| Crystal | System | Functional | Remark | Result |
|---|---|---|---|---|
| fluorinated monoclinic HfO2(001), with 7.6 bridging F per nm² | recoil ejection of F from the surface, outward normal impulse on an outermost fluorine atom bound to the surface via 2 hafnium neighbors, recoil energy 8.735 eV, one trajectory in a 1.06 nm² simulation cell at 0 K | r²SCAN molecular dynamics | the fragment may still share charge with the slab where its flight was stopped | rise of the F (at 55.83 fs) 3.56 Å |
| initially bare TiN(100), then modified (N replaced by 3 F: 1.4 per nm²) | recoil ejection of F from the surface, outward normal impulse on an outermost fluorine atom bound to 1 surface titanium atom, recoil energy 6.491 eV, one trajectory in a 0.71 nm² simulation cell at 0 K | r²SCAN molecular dynamics | the fragment may still share charge with the slab where its flight was stopped | rise of the F (at 6.87 fs) 0.54 Å; rise of the F (at 14.75 fs) 1.07 Å; rise of the F (at 22.35 fs) 1.51 Å; rise of the F (at 32.77 fs) 2.04 Å; rise of the F (at 44.36 fs) 2.58 Å |
| clean Si(100)-p(2×2) buckled-dimer surface after addition of 5.1 F atoms per nm² | recoil ejection of F from the surface, outward normal impulse on an outermost fluorine atom bound to 1 surface silicon atom, recoil energy 6.887 eV, one trajectory in a 1.18 nm² simulation cell at 0 K | r²SCAN molecular dynamics | - | rise of the F (at 6.74 fs) 0.53 Å; rise of the F (at 14.88 fs) 1.06 Å; rise of the F (at 25.3 fs) 1.58 Å; rise of the F (at 36.26 fs) 2.02 Å; rise of the F (at 52.2 fs) 2.53 Å |